Computed values

InAlO3 in R3m, #160
functional: WC
remark: doubtful
reciprocal of the direction-averaged inverse hole effective mass: 1.485 mₑ

Na2Ag3F4Br in Cm, #8
functional: DFT (PBEsol)
reciprocal of the direction-averaged inverse hole effective mass: 1.629 mₑ
highest phonon frequency at q = 0 for the cell used in the calculation: 371.8 cm^-1